PBE+D3 gives the (11-20) In2GaP3 surface (P3m1) (slab thickness = 8.1 Å) (remark: doubtful: it includes the strain energy of another functional's geometry) a surface energy γ of 0.79 J m⁻². rVV10 gives the (11-20) MgZrN2 surface (R-3m) (slab thickness = 4.8 Å) (remark: doubtful: it includes the strain energy of another functional's geometry) a surface energy γ of 2.96 J m⁻². DFT-PBEsol gives ordered Sn0.5Si0.25Ge0.25O2 (Immm) a mixing energy relative to SnGeO4 and SnSiO4 in the Cmmm structure of 2.774 meV per atom and a hole effective mass (harmonic mean over directions) of 1.370 m0. DFT (LDA) gives a 2D sheet of ordered W0.5Mo0.5Te2 an electron affinity χ of 4.03 eV. HSE06@PBE predicts that a 2D sheet of β-MgCl2 (layer number N = 1) has a VBM depth below vacuum of 9.22 eV. PET-OMat-S (machine-learned potential) gives the (100) surface of PtPdSi2 (Pmn21) (3.6 Å film) a surface energy γ of 1.09 J m⁻². DFT-r2SCAN gives a 2D sheet of VCl3 (remark: doubtful) a DOS within ~0.4 eV of EF of 0.226 states/eV per atom and a spin polarization ratio near the Fermi energy of 100 %. MACE-MPA-0 (machine-learned potential) gives the Hf_Y defect in YNbO4 (P21) (site fraction 1/4) a substitution energy E_sub of -0.11 eV. Experimentally, bulk In2O3 (cubic, Ia-3) has a band gap of 2.8 eV (direct). HSE06@PBE gives the (0001) rh-In2O3 surface (slab thickness = 9.7 Å) a calculated Eg (direct) of 2.862 eV. DFT-r2SCAN gives the neutral V_Si defect in Si (54-site supercell) a mean radial displacement of the defect's first coordination shell (positive outward) of -0.083 angstrom and a maximum host-atom displacement Δr_max of 0.083 angstrom. In experiments on NiSi (Pnma), the work function is 4.7 eV. DFT (LDA) predicts that the (0 1 0) NiSi surface (Pmmn) (slab thickness = 13.1 Å) has a WF of 4.96 eV. PBE+rVV10L predicts that a sheet of PbSeO3 (P21/m) (2 layers) has an electron affinity χ of 2.81 eV. DFT-PBEsol predicts that the neutral Sb_Al defect in AlSb (Cmcm) (32-site supercell) has a mean radial displacement of the defect's first coordination shell (positive outward) of 0.120 angstrom and a maximum host-atom displacement Δr_max of 0.179 angstrom. DFT-PBEsol gives V2InB2 (Cmmm) an a of 3.011 angstrom, a unit cell dimension b of 12.14 angstrom, a unit-cell parameter c of 3.084 angstrom, a density ρ of 7.020 g/cm3, a nearest-neighbor distance averaged over all atoms of 2.089 angstrom and an avg. distance from V to its 6 NNs of 2.237 angstrom. Experimentally, LuAlO3 (perovskite, Pnma) has a density of 8.3 g/cm³ (single crystal, Ce-activated). DFT-PBEsol predicts that LuAlO3 (R3c) has an a of 5.188 angstrom, a unit-cell parameter c of 12.80 angstrom, a density ρ of 8.344 g/cm3, a nearest-neighbor distance averaged over all atoms of 1.930 angstrom and an avg. distance from Al to its 6 NNs of 1.900 angstrom. DFT-PBEsol gives the (11-20) CdHgZnTe3 surface (P3m1) (slab thickness = 4.5 Å) a surface energy γ of 0.20 J m⁻². DFT-r2SCAN predicts that Mg2Ge2C2SeS (Fmm2) has a density ρ of 3.930 g/cm3, a nearest-neighbor distance averaged over all atoms of 2.124 angstrom, an a of 6.742 angstrom, a unit cell dimension b of 7.374 angstrom, a unit-cell parameter c of 11.18 angstrom and an avg. distance from S to its 4 NNs of 2.452 angstrom. TPSS predicts that the neutral Pd_Pt defect in PtPdSi (I-4m2) (24-site supercell) has a DOS within ~0.4 eV of EF of 0.423 states/eV per atom. DFT-PBEsol gives the (11-20) FeMo2 surface (P-3m1) (slab thickness = 4.3 Å) a total magnetic moment per atom of 0.71 μ_B/atom. DFT-r2SCAN predicts that LiOsO3 (R-3c) has an average volume per atom of 9.8 Å³/atom. DFT-PBEsol predicts that the neutral v_Li defect (site 2 of 2) in Li3Co2VO6 (C2/m) (24-atom supercell, elemental reference states) has an energy of formation of 1.97 eV. PBE+D3(BJ) gives Hg substituting for Ga (4-fold site) in β-Ga2O3 (C2/m) (12.5% Hg) a total spin moment ms of the cell of 0.969 μB and a maximum local spin moment of 0.170 μB. DFT-PBEsol gives the S_N defect (site 4 of 4) in alpha-Si3N4 (site fraction 1/16) an a of 7.851 angstrom, a unit-cell parameter c of 5.673 angstrom, a ⟨d⟩ from the doped site to its 3 NNs of 2.174 angstrom and a relative variation of the volume per atom of 2.678 %. PBE+D3(BJ) gives a 2D sheet of ordered In0.5Ga0.5Se (P-3m1) (layer number N = 1) (remark: doubtful) an electron affinity χ of 4.45 eV.